Computed values

monoclinic HfTaPd2Si4 (space group Pm, no. 6), +2% (100) biaxial strain / DFT-PBEsol / DOS near E_F (about ±0.2 eV): 0.306 states/eV per atom
tetragonal LaYCu2Sb4 (space group P4mm, no. 99) / revPBE / DOS near E_F (about ±0.2 eV): 0.308 states/eV per atom